Computed values

[PBEsol] CaTaBiO6 [F-43m] (remark: doubtful): hole effective mass (harmonic mean over directions) = 1.463 m_0
[GFN1-xTB (tight binding)] orthorhombic ordered W0.75Mo0.25S2 [Imm2, No. 44]: hole effective mass (harmonic mean over directions) = 1.014 m_0
[optB88-vdW] trigonal HfSi4C5 [P3m1, No. 156]: hole effective mass (harmonic mean over directions) = 0.727 m_0
[PBE] monoclinic ordered Si0.5Ge2.5N4 [Pm, No. 6], +1.6% (001) biaxial strain: hole effective mass (harmonic mean over directions) = 1.456 m_0, strain energy E_s = 6.311 meV atom⁻¹, mean in-plane stress σ_∥ (positive = tensile) = 5.343 GPa
[PBE] MgLa2TiO6 [P21/c], at 3 GPa: hole effective mass (harmonic mean over directions) = 1.173 m_0
[LDA] YAlPAs [R3m] (remark: doubtful): hole effective mass (harmonic mean over directions) = 1.275 m_0
[rev-vdW-DF2] alpha-germanium monoselenide, uniaxial strain ∥ [001]: -4.5%: hole effective mass (harmonic mean over directions) = 0.250 m_0, uniaxial stress (+ tensile, − compressive) = -0.896 GPa
[GLLB-SC] hexagonal SiSe2 (silicon diselenide) [P6222, No. 180]: hole effective mass (harmonic mean over directions) = 0.944 m_0
[LDA] tetragonal SiWO5 [I4mm, No. 107] (remark: doubtful): hole effective mass (harmonic mean over directions) = 1.373 m_0
[PBE] Ta2O5 [Pmmn], -1.5% uniaxial strain along [010]: hole effective mass (harmonic mean over directions) = 2.367 m_0, strain energy E_s = 2.333 meV atom⁻¹, uniaxial stress (+ tensile, − compressive) = -3.499 GPa
[PBEsol] SrLaGaO4 [I4mm], +1% biaxial strain in the (110) plane (remark: doubtful): hole effective mass (harmonic mean over directions) = 2.359 m_0
[LDA] rhombohedral ordered In0.5Ga0.5S [R3m, No. 160], (0001) biaxial strain, ε_∥ = +2%, ε_⊥ = 0: hole effective mass (harmonic mean over directions) = 0.213 m_0, strain energy E_s = 6.904 meV atom⁻¹, mean in-plane stress σ_∥ (positive = tensile) = 2.320 GPa
[PBE] monoclinic Li2CO3 (lithium carbonate) [C2/m, No. 12] (remark: doubtful): hole effective mass (harmonic mean over directions) = 2.377 m_0
[GFN1-xTB (tight binding)] rock-salt silver(I) chloride [Fm-3m, No. 225], +0.8% (111) biaxial strain (remark: doubtful): hole effective mass (harmonic mean over directions) = 0.924 m_0
[revPBE] tetragonal ScGaAlN3 [I4mm, No. 107], (001) biaxial strain, ε_∥ = -3%, ε_⊥ = 0: hole effective mass (harmonic mean over directions) = 0.313 m_0, strain energy E_s = 31.00 meV atom⁻¹, mean in-plane stress σ_∥ (positive = tensile) = -17.04 GPa
[r2SCAN+D3(BJ)] gamma-GaSe [R3m], -1.2% biaxial strain in the (0001) plane: hole effective mass (harmonic mean over directions) = 0.336 m_0, strain energy E_s = 3.021 meV atom⁻¹, mean in-plane stress σ_∥ (positive = tensile) = -1.604 GPa; vs lab value: GaSe (phase not stated): hole mass = 0.5 m_e (density-of-states, approximate value, p-type, Hall constant)